Calculated properties

Calculations on missing O atom near the interface of a HfSiO4 film on Si(001) (0.8 Å into the amorphous HfSiO4 from interface 1, the upper (001) face of Si against HfSiO4, at a site bonded to 2 Si) with hybrid DFT (HSE06) (remark: one site in one model; one charge is only metastable; a nearby site is lower; a lower state of another sort isn't counted; a lower structure may be missing; this method missed its lab check) yield a vertical level above valence band of Si (charge +2 to +1) of 0.46 eV, a relaxation energy after the vertical transition (charge +2 to +1) of 0.48 eV and a mass-weighted displacement ΔQ between the charge states (+2/+1) of 3.4 amu^½ Å.